Simulation summary

* monoclinic HfO2 (P21/c), In on Hf's site next to a vacancy of O, charge -3, on the O site with 3 Hf at 2.04 to 2.14 Å: r2SCAN meta-GGA (remark: such values missed their lab check) O 1s E$_B$(defective) − E$_B$(pristine), initial state only, 2-atom average for the highest-valued of 3 kinds of site at 3.2 Å from the defect centre -0.43 eV, initial-state O 1s core-level shift ΔE$_B$ with respect to the perfect crystal for the atom at 3.3 Å from the defect centre -1.23 eV, initial-state O 1s core-level shift ΔE$_B$ with respect to the perfect crystal for the atom at 3.4 Å from the defect centre -0.24 eV, initial-state O 1s core-level shift ΔE$_B$ with respect to the perfect crystal for the atom at 3.6 Å from the defect centre -0.47 eV